At the r2SCAN+rVV10 level, h-BN-like AlN with 33.3% Cr substitution on the cation sublattice, layers constrained to be planar (fully relaxed Al32Cr16N48 supercell, one special quasi-random structure) (remark: the same calculation in HSE06 missed its lab check; an electronic state is unsure) shows a theoretical band gap (counting any defect levels) of 0.23 eV.